DFT results

formula, symmetry, case, method, remark, result, lab value
MoSeS, P-3m1, -1.6% biaxial strain in the (0001) plane, PET-OMat-S+D3(BJ) (machine-learned potential), -, "energy relative to the unstrained cell 7.154 meV/atom; mean in-plane stress, positive in tension -3.975 GPa", -
NaH6SeO6F, R3, same cell size and shape as NaH6TeO6F, HSEsol, -, calculated band gap 5.0 eV, -
thorium zirconium oxide ThZr2O6, C2/m, -, DFT (r2SCAN), doubtful, hole mass (harmonic mean over directions) 1.285 m_e, -
InVCGe, R3m, -, DFT-PBEsol, -, hole mass (harmonic mean over directions) 1.267 m_e, -
PtPdTe4, P21/c, +2.4% uniaxial strain along [001], DFT (r2SCAN), -, longest distance from Te to its first shell of neighbours 3.068 Å; mean transverse strain -0.908 %, -
HfZrS2Se2, Pm, +0.8% uniaxial deformation along [010], PBE+D3(BJ), -, lowest optical phonon at the zone centre (negative if imaginary) 64.79 cm⁻¹, -
In4N3F3, C2, -, SevenNet-0 (machine-learned potential), -, formation energy -0.8 eV/atom, -
Mo-Ru compound Mo2Ru3, R-3m, +2% biaxial strain parallel to (10-10), DFT-PBE, -, volume 15 Å³/atom, -
hafnium vanadium niobium nitride Hf2VNbN4, P-6m2, -, DFT (r2SCAN), -, calculated band gap 0.0 eV, -
Ta-W-Mo compound Ta3WMo3, R3m, -2.25% biaxial strain parallel to (0001), EAM (force field), -, "energy relative to the unstrained cell 21.44 meV/atom; mean in-plane stress, positive in tension -9.286 GPa", -
Ta, Fm-3m, -, optB88-vdW, -, calculated band gap 0.0 eV, "Ta (phase not stated): band gap 0 eV (a metal, no gap)"
Cu2WS4, P-42m, +3% biaxial strain in the (001) plane, PET-OMAD-S+D3(BJ) (machine-learned potential), -, "energy relative to the unstrained cell 14.38 meV/atom; mean in-plane stress, positive in tension 3.724 GPa", -
cadmium selenide CdSe, Cmcm, -, rev-vdW-DF2, doubtful, density of states within about 0.2 eV of the Fermi level 0.067 states/eV per atom, -
Ag-In-Sn compound Ag2In4Sn, I4mm, +2.4% biaxial strain parallel to (100), SevenNet-0 (machine-learned potential), -, volume 25 Å³/atom, -
magnesium aluminum zirconium oxide MgAl2ZrO6, P4/mmm, -, HSE06@PBE, -, calculated smallest direct gap 4.694 eV, -
scandium yttrium nitride ScYN2, C2, -, PET-OMAD-S (machine-learned potential), -, volume 13 Å³/atom, -
Hf3TiN4, Pm-3m, -1.2% uniaxial strain along [111], CHGNet 0.3.0 (machine-learned potential), -, volume 11 Å³/atom, -
Fe-Co-Pt-Ni compound FeCoPtNi, Pmmm, -, DFT-PBEsol, -, lattice constant a 3.588 Å; lattice constant b 3.606 Å; lattice constant c 3.682 Å; density 12.84 g/cm³; mean distance to the nearest neighbour 2.544 Å, -
TiSi3O8, Immm, -, DFT (r2SCAN), -, calculated smallest direct gap 2.252 eV, -
hafnium tantalum titanium oxide HfTaTi2O8, Pmmm, -, PET-OMat-S (machine-learned potential), -, shear modulus (Hill average) 94.67 GPa; Young's modulus (Hill average) 246.8 GPa; Poisson's ratio (Hill average) 0.303; longitudinal speed of sound in a polycrystal 6.951 km/s; transverse speed of sound in a polycrystal 3.692 km/s; elastic Debye temperature 542.3 K, -
GeSi11, P-4m2, +2.4% biaxial strain parallel to (001), DFT (LDA), -, volume 20 Å³/atom, -
spinel ZnRh2O4, -, -, DFT-PBEsol, without LO-TO splitting, highest zone-center phonon 600 cm-1, -
TiVGeSi3, C2, -0.8% uniaxial deformation along [001], DFT-PBE, -, volume 14 Å³/atom, -
titanium nickel silicide TiNiSi, F-43m, -, PET-OMat-S (machine-learned potential), without LO-TO splitting, highest zone-center phonon 334 cm-1, -
strontium calcium tin oxide SrCaSn2O6, P4/mmm, -, DFT-PBEsol, -, formation energy -2.2 eV/atom, -
Sn4S5Se2Te, Cm, -, PET-OMat-S (machine-learned potential), -, volume 26 Å³/atom, -
aluminum tantalum oxide AlTaO4, C2/c, P = 3 GPa, DFT-PBEsol, -, enthalpy relative to the P-4m2 structure -158.3 meV/atom, -
barium strontium hafnium oxide BaSrHf2O6, P4/mmm, strained +3.6% in shear between [110] and [001], HSE06@PBE, -, calculated band gap 5.2 eV, -
Zn4SnSiO8, F-43m, strained +3.6% in shear between [110] and [001], DFT (r2SCAN), -, mean distance to the nearest neighbour 1.875 Å; shortest distance from O to its first shell of neighbours 1.677 Å; longest distance from O to its first shell of neighbours 2.045 Å, -
hafnium titanium oxide Hf2TiO6, Immm, -, DFT (LDA), doubtful: it includes the strain energy of another functional's geometry, formation energy -3.7 eV/atom, -
Ga5PAs2Sb2, Cm, -, PBE+D3(BJ), doubtful: it includes the strain energy of another functional's geometry, formation energy -0.2 eV/atom, -
tantalum molybdenum sulfide TaMo3S8, P-6m2, +3% biaxial strain parallel to (0001), vdW-DF-cx, -, calculated band gap 0.0 eV, -